formula & symmetry & functional & result \\
\hline
Ag2CuGaS4 & I-4 & r2SCAN & abs(C$_{Q}$) for Ga 1.20 MHz; highest Ga NQR frequency 0.599 MHz; principal component of the electric field gradient at the sulfur site 4.27 ×10²¹ V/m²; asymmetry parameter η of the S EFG tensor 0.22; abs(C$_{Q}$) for S 7.16 MHz; highest S NQR frequency 3.61 MHz \\
Ba2SrIn & P4mm & r2SCAN & abs(C$_{Q}$) for In 118 MHz; highest In NQR frequency 19.7 MHz \\
rhombohedral RbNa$_{2}$SbF$_{6}$ & R3 & r2SCAN & abs(C$_{Q}$) for Sb 315 MHz; highest Sb NQR frequency 94.5 MHz \\
rhombohedral LiSrB$_{9}$O$_{15}$ & R3c & r2SCAN & abs(C$_{Q}$) for Sr 41.3 MHz; highest Sr NQR frequency 6.88 MHz \\
orthorhombic Cr$_{2}$UTcO$_{8}$ & Cmmm & r2SCAN+U & abs(C$_{Q}$) for Tc 35.6 MHz; highest Tc NQR frequency 5.77 MHz \\
rhombohedral Ba$_{2}$Ni(BO$_{3}$)$_{2}$ & R$\bar{3}$m & r2SCAN+U & abs(C$_{Q}$) for Ni 1.14 MHz; highest Ni NQR frequency 0.573 MHz; principal component of the electric field gradient at the boron site 2.60 ×10²¹ V/m²; asymmetry parameter η of the B EFG tensor 0.00; abs(C$_{Q}$) for B 2.56 MHz; highest B NQR frequency 1.28 MHz \\
PaICl & C2/m & r2SCAN+rVV10 & abs(C$_{Q}$) for Cl 1.61 MHz; highest Cl NQR frequency 0.819 MHz \\
triclinic Li$_{2}$MnCr$_{2}$Ti$_{2}$(PO$_{4}$)$_{6}$ & P$\bar{1}$ & r2SCAN+U & abs(C$_{Q}$) for Mn 32.9 MHz; highest Mn NQR frequency 9.24 MHz; principal component of the electric field gradient at the chromium site 0.79 ×10²¹ V/m²; asymmetry parameter η of the Cr EFG tensor 0.92; abs(C$_{Q}$) for Cr 2.88 MHz; highest Cr NQR frequency 1.63 MHz \\
monoclinic KNO$_{2}$ & Cm & r2SCAN & abs(C$_{Q}$) for N 5.92 MHz; highest N NQR frequency 4.94 MHz; principal component of the electric field gradient at the oxygen site -19.8 ×10²¹ V/m²; asymmetry parameter η of the O EFG tensor 0.53; abs(C$_{Q}$) for O 12.3 MHz; highest O NQR frequency 3.51 MHz \\
monoclinic LaGaSn & Cc & r2SCAN & abs(C$_{Q}$) for Ga 5.37 MHz; highest Ga NQR frequency 2.92 MHz; principal component of the electric field gradient at the tin site -10.3 ×10²¹ V/m²; asymmetry parameter η of the Sn EFG tensor 0.36 \\
C14H12N2O4SZn & P-1 & r2SCAN+rVV10 & abs(C$_{Q}$) for S 6.30 MHz; highest S NQR frequency 3.55 MHz \\
hexagonal La$_{2}$MgAl$_{3}$ & P6$_{3}$/mmc & r2SCAN & abs(C$_{Q}$) for Mg 1.20 MHz; highest Mg NQR frequency 0.359 MHz; principal component of the electric field gradient at the aluminum site 1.77 ×10²¹ V/m²; asymmetry parameter η of the Al EFG tensor 0.46; abs(C$_{Q}$) for Al 6.27 MHz; highest Al NQR frequency 1.81 MHz \\
CuTaF6 & R-3 & r2SCAN & abs(C$_{Q}$) for Ta 79.5 MHz; highest Ta NQR frequency 17.0 MHz; principal component of the electric field gradient at the fluorine site 5.97 ×10²¹ V/m²; asymmetry parameter η of the F EFG tensor 0.24 \\
monoclinic K$_{2}$MnNp$_{2}$Se$_{6}$ & C2/m & r2SCAN+rVV10 & abs(C$_{Q}$) for Mn 8.38 MHz; highest Mn NQR frequency 2.30 MHz \\
tetragonal HfNb & P4/nmm & r2SCAN & abs(C$_{Q}$) for Nb 31.7 MHz; highest Nb NQR frequency 5.29 MHz \\
SrReCl6 & R-3 & r2SCAN+rVV10 & abs(C$_{Q}$) for Re 25.5 MHz; highest Re NQR frequency 7.64 MHz; principal component of the electric field gradient at the chlorine site 15.3 ×10²¹ V/m²; asymmetry parameter η of the Cl EFG tensor 0.18; abs(C$_{Q}$) for Cl 30.3 MHz; highest Cl NQR frequency 15.2 MHz \\